First-principles data

Q: What does r2SCAN+rVV10 give for the reaction SiH2Cl* + H* → SiH2* + HCl(g) (elimination from an adsorbed fragment; the group's Cl leaves with the other site's H, and its Si atom bonds to that site) at two bonded surface atoms (Si-SiH2Cl and Si-H) on otherwise H-passivated Si(110) surface (1.25 nm² surface cell)?
A: The zero-point vibrational energy correction to the barrier height is -0.11 eV and the difference in zero-point energy between the separated products and the reactant state (products minus reactant) is -0.09 eV.

Q: What does r2SCAN+rVV10 give for polar orthorhombic (Pca21) HfO2 with Ba on 3.12% of the cation sites and compensating vacancies on 1.56% of the O sites ((111) film at -2% biaxial strain, one quasi-random Hf31BaO63 cell)?
A: The ECN of Ba is 6.9, the mean bond distance of Ba to its bonded neighbours is 2.572 Å, the ECN of Hf is 6.7, the mean bond distance of Hf to its bonded neighbours is 2.115 Å, the ECN of O is 3.3 and the mean bond distance of O to its bonded neighbours is 2.115 Å.

Task: estimate the PBE0-D3(BJ)//ωB97X-D3(BJ) result for ZrF$_3$(OH) → ZrF$_3$ + OH (gas phase) (remark: not checked against measurements).
Answer: bond dissociation energy at 0 K 5.39 eV

Task: estimate the GGA-PBEsol result for the Si-rich antiphase boundary on (0 0 1) with displacement vector 1/3[0 0 1] in C11b MoSi2 (remark: not checked against measurements).
Answer: γ$_{APB}$, Δμ_Si = 0 relative to elemental Si 2.663 J m⁻²

Q: What does r2SCAN+rVV10 give for Cu(110)?
A: The E$_d$ − E$_F$ (outermost-layer Cu atoms) is -2.43 eV.

Task: estimate the r²SCAN result for an O atom (bonded to 2 In and 2 Ga; 3.11 Å from the defect) at an O vacancy (charge +2; the missing O was bonded to 2 In and 1 Ga; nearest metals Ga at 2.2 Å, In at 2.5 Å, In at 2.6 Å, Ga at 3.1 Å and In at 3.4 Å) in a-In–Ga–Zn–O with cation ratio In:Ga:Zn = 1:4:1 (remark: not checked against measurements; a learned potential made the glass; without the cell's charged background, about 0.2 eV higher per unit of positive charge; with the core hole its sign may differ).
Answer: initial-state O 1s core-level shift (CLS) from the mean O binding energy in the defect-free film 0.80 eV and initial-state ΔBE(O 1s) vs. the same atom without the defect 0.23 eV

Q: What does r²SCAN give for a Ga atom (bonded to 4 O; 3.40 Å from the defect) at an O vacancy (charge 0; the missing O was bonded to 3 In; nearest metals In at 1.7 Å, In at 1.9 Å, In at 2.6 Å, Ga at 3.4 Å and Ga at 3.5 Å) in amorphous In-Ga oxide (In:Ga = 1:1) (remark: not checked against measurements; a learned potential made the glass; with the core hole its sign may differ)?
A: The initial-state Ga 1s core-level shift (CLS) from the mean Ga binding energy in the defect-free film is 0.14 eV and the initial-state ΔBE(Ga 1s) vs. the same atom without the defect is 0.12 eV.

Q: What does HSE give for a C substitutional on O paired with H in an interstitial position in beta-gallium oxide (space group No. 12) (charge 0, spin 1/2, on the O site with 3 Ga at a mean 1.91 Å, about Cs symmetry, nucleus: O with 3 Ga at 1.83 to 1.97 Å, 3.03 Å from the atom with the most spin, mean of 2 alike) (remark: this charge is never the stable one)?
A: The ¹⁷O A-tensor eigenvalue of smallest magnitude is -12.7 MHz, the oxygen-17 hyperfine interaction tensor eigenvalue with the middle absolute value is -12.8 MHz, the ¹⁷O A-tensor eigenvalue of largest magnitude is -34.7 MHz and the core-polarization contribution to the ¹⁷O isotropic hyperfine coupling constant is 5.81 MHz.

Q: What does r²SCAN give for Al–Ge co-doped polar o-phase Hf$_{0.5}$Zr$_{0.5}$O$_2$ (Pca2_1) with Al on 6.25% and Ge on 3.12% of cation sites, compensated by vacancies on 1.56% of O sites (no applied stress, one quasirandom Zr$_{15}$Hf$_{14}$Al$_2$GeO$_{63}$ supercell, single-domain homogeneous reversal, Pbcm-mediated, O crossing from one side of the cation planes to the other) (remark: the same calculation in r2SCAN+rVV10 missed its lab check; real films switch at far lower fields)?
A: The forward-switching intrinsic E$_c$, from the steepest gradient of the energy–polarization path is 18.4 MV/cm and the E$_c$ (intrinsic, max. path slope, backward) is 16.7 MV/cm.

Q: What does transition-state theory with Eckart tunneling on r2SCAN-D4//ωB97X-D3(BJ) give for the gas-phase oxidative addition WCp2 + H2O → WHCp2(OH) (remark: the same calculation in ωB97M-V missed its lab check on rates; needs a change of spin, so may be far slower; may be far slower at low pressure; strong spin-orbit coupling is left out)?
A: The log10 of the singlet-channel high-pressure limiting rate coefficient in cm³ molecule⁻¹ s⁻¹ at 100 °C is -15.7, the log10 of the singlet-channel high-pressure limiting rate coefficient in cm³ molecule⁻¹ s⁻¹ at 200 °C is -15.4, the log10 of the singlet-channel high-pressure limiting rate coefficient in cm³ molecule⁻¹ s⁻¹ at 300 °C is -15.1 and the log10 of the singlet-channel high-pressure limiting rate coefficient in cm³ molecule⁻¹ s⁻¹ at 400 °C is -14.9.

Q: What does HSE06 ΔSCF on r2SCAN+rVV10 geometries give for a C atom (bonded to H and 2 O) of intact adsorbed HCOOH on SiO$_2$ (amorphous, dried, strained and exposed Si, free OH: 1.4/nm²) (adsorbed at an areal density of 0.69/nm²) (remark: its lab check passed, but had no case like this; one small patch, and a learned potential made the glass; the surface is metastable, as it has a lower form; at best metastable, as a reacted form is lower; less sure, as electrons probably drifted into a level that the hole pulls down)?
A: The binding energy E$_b$ of the carbon 1s level with respect to the vacuum level of the surface without adsorbates (calibrated to one measured line) is 297.08 eV.

Task: estimate the r²SCAN result for an O vacancy holding one H (charge 0; as H on metal; the missing O was bonded to 3 In and 1 Ga; nearest metals In at 1.8 Å, In at 2.4 Å, Ga at 2.5 Å, In at 3.5 Å and In at 3.6 Å) in amorphous In-Ga-Zn oxide (In:Ga:Zn = 2:1:1) (remark: not checked against measurements; a learned potential made the glass; this form is never the stable one in HSE06).
Answer: In, Ga and H hyperfine-induced ESR width (SD of the full spectrum about its centre) 42.9 mT, rms EPR linewidth ΔB$_{rms}$ (whole pattern, In, Ga and H hyperfine structure, top-contributing nucleus left out) 17.9 mT and spin PR (fraction of the ~170-atom supercell) 0.041

Q: What does optB88-vdW//rev-vdW-DF2 give for the reaction Ir(C2H4)2(Cp)* → Ir(cyclo[CCHCHCHCH])(C2H4)2* + H* on Ir(111) (remark: this method puts whole depositions too far uphill)?
A: The reaction energy at infinite separation of the adsorbed species is -2.52 eV.

Q: What does dielectric-dependent range-separated hybrid r2SCAN give for a freestanding 2H-phase WS$_2$ monolayer with one S atom replaced by W under 2% in-plane biaxial tension (remark: such values missed their lab check)?
A: The (+/0) charge transition level above the VBM is 0.87 eV, the (+/0) charge transition level below the CBM is 1.55 eV, the (+1/0) charge transition level relative to the vacuum level is -5.45 eV, the (0/−) charge transition level above the VBM is 1.96 eV, the (0/−) charge transition level below the CBM is 0.46 eV and the (0/-1) charge transition level relative to the vacuum level is -4.36 eV.

Task: estimate the ωB97X-D3(BJ) result for gaseous InH(OiPr)⁻ (singlet, anion of: hydrido(isopropoxo)indium).
Answer: energy of zero-point vibrations 2.750 eV

Task: estimate the r²SCAN result for interstitial H in amorphous In-Zn oxide (In:Zn = 1:2) (Fermi level at the conduction band minimum, against ½H2) (remark: a learned potential made the glass; not checked against measurements).
Answer: standard deviation of the formation energy over sites, charge state +1 0.22 eV